Computed values

RPA@PBEsol//r²SCAN+rVV10 predicts that SiMe3(NMe2) adsorbed on α-cristobalite SiO2(101) with 4.9 single silanols per nm² (associative (non-dissociative) adsorption at 0.61 nm⁻²) (remark: not checked against measurements) has an E<sub>ad</sub> (negative values indicate attraction to the surface) of -0.77 eV.
GGA-PBEsol gives LiPd<sub>2</sub>Sn (Fm-3m) (r2SCAN lattice parameters and atomic positions) (remark: the lattice has imaginary phonons at 295 K in one or more functionals) a product of bulk resistivity and electron mean free path, ρ₀λ, for constant mean free path of 8.29 ×10⁻¹⁶ Ω m².
LC-ωPBE-D3(BJ)/SMD//B3LYP-D4 predicts that the aqueous cleavage of the Si-O bond of Si(CH3)(OH)2-OSiH3 (a cluster model of a low-k organosilicate) by water (helped by H2SO4) (3 further explicit waters, etchant at 1 mol/L, its parts already together, associative path) (remark: this method missed its lab check) has a complexation free energy at 25 °C (reactant complex minus separated reactants) of 21.1 kJ mol⁻¹, a ΔG of TS1 for Si-O bond formation at 25 °C with respect to the separate reactants of 73.9 kJ mol⁻¹, a Gibbs energy change from the separated reactants to the first intermediate (adduct) at 25 °C of 67.7 kJ mol⁻¹, a Gibbs free energy of the second transition state (H transfer) relative to the separated reactants at 25 °C of 66.7 kJ mol⁻¹, a second-intermediate free energy referenced to the free reactants (adduct, 25 °C) of 66.9 kJ mol⁻¹ and a relative Gibbs energy of TS3 (Si-O scission and H transfer, 25 °C, separated reactants = 0) of 79.4 kJ mol⁻¹.
r²SCAN+rVV10 predicts that a single Sb adatom on a clean TiN(111) slab terminated by Ti (no chemical reaction with the support) (remark: this method missed its lab check; the slab's magnetism may be an artefact) has an energy required to remove the adatom from the surface to vacuum as a free atom of 4.82 eV.
r²SCAN ΔSCF on r²SCAN+rVV10 geometries gives an O atom (in HO2; bonded to O, and to Si of the surface; accepting an H bond from O) of reacted O3 (split into OH (with H from the slab, on Si) and HO2 (with H from the slab, on Si)) on 4H-SiC(0001) slab with one H atom bonded to each top-layer Si atom (surface coverage 1.02 nm⁻²) (remark: other products may be lower; less sure, as electrons probably drifted into a level that the hole pulls down) an E<sub>B</sub>(O 1s) (adsorbate-free surface E<sub>vac</sub> = 0, calibrated to one experimental line) of 538.17 eV.
scalar-relativistic r²SCAN gives a neutral Fe atom interacting with a neutral Ga atom in vacuum (lowest-energy electronic state found) a highest occupied molecular orbital energy at a separation of 2 Å of -4.19 eV and a highest occupied molecular orbital energy at a separation of 2.2 Å of -4.34 eV.
r²SCAN+rVV10//rev-vdW-DF2 gives SiBr<sub>2</sub>CH<sub>3</sub>(ads) → SiBrCH<sub>3</sub>(ads) + Br(ads) on Si-terminated NbSi<sub>2</sub>(10-12) (remark: not checked against measurements) a ΔE of reaction with adsorbates at infinite separation of -0.61 eV.
PBEsol on r²SCAN geometries predicts that interstitial V in amorphous SiO<sub>2</sub> (charge +1, Fermi level at the gap centre, ⟨lowest-energy site⟩ averaged over the simulation cells) (remark: not checked against measurements; a learned potential made the glass) has an insertion energy relative to bulk V of 3.07 eV and an E<sub>sol</sub> (ref. free V atom) of -2.90 eV.